Simulation summary

formula, system, theory, remark, "back-bond strength as mean ICOHP before modification, In–O bonds that stay intact at surface In bonding to 1 added F [eV]", "bond-averaged ICOHP for intact back bonds from surface In with 1 added F to neighboring O, after modification [eV]"
"F-substituted a-InGaZnO4 (initially bare, 6.0 O nm⁻² replaced, 2 F for each)", lateral cell area of 1.16 nm², r²SCAN+rVV10, from a provisional projection; one patch of a glass that a learned potential made, -4.28, -4.43